DFT results

At the r2SCAN level, MnSn2 [I4/mcm] shows a Drude plasma energy ħΩ_p of 3.93 eV, a r.m.s. Fermi speed of 5.81 ×10⁵ m/s, a product of electrical resistivity ρ and carrier mean free path λ of 19.7 ×10⁻¹⁶ Ω m², a plasma frequency along the direction where it is lowest of 2.84 eV, a ħω_p (max) of 4.37 eV and an electrical resistivity times electron mean free path (ρ·λ) for transport along the best axis of 15.7 ×10⁻¹⁶ Ω m².

At the r2SCAN+rVV10 level, AlTe4Y5 [I4/m] shows a Drude plasma energy ħΩ_p of 3.47 eV, a r.m.s. Fermi speed of 6.24 ×10⁵ m/s, a product of electrical resistivity ρ and carrier mean free path λ of 25.7 ×10⁻¹⁶ Ω m², a plasma frequency along the direction where it is lowest of 3.27 eV, a ħω_p (max) of 3.85 eV and an electrical resistivity times electron mean free path (ρ·λ) for transport along the best axis of 21.1 ×10⁻¹⁶ Ω m².

At the r2SCAN+rVV10 level, MnS4Ta [P2/m] shows a Drude plasma energy ħΩ_p of 2.36 eV, a r.m.s. Fermi speed of 3.82 ×10⁵ m/s, a product of electrical resistivity ρ and carrier mean free path λ of 36.3 ×10⁻¹⁶ Ω m², a plasma frequency along the direction where it is lowest of 1.16 eV, a ħω_p (max) of 3.22 eV and an electrical resistivity times electron mean free path (ρ·λ) for transport along the best axis of 21.2 ×10⁻¹⁶ Ω m².

According to r2SCAN, Cd2Ho [P6/mmm] has a Drude plasma energy ħΩ_p of 5.54 eV, a r.m.s. Fermi speed of 6.64 ×10⁵ m/s, a product of electrical resistivity ρ and carrier mean free path λ of 11.4 ×10⁻¹⁶ Ω m², a plasma frequency along the direction where it is lowest of 4.92 eV, a ħω_p (max) of 6.61 eV and an electrical resistivity times electron mean free path (ρ·λ) for transport along the best axis of 7.82 ×10⁻¹⁶ Ω m².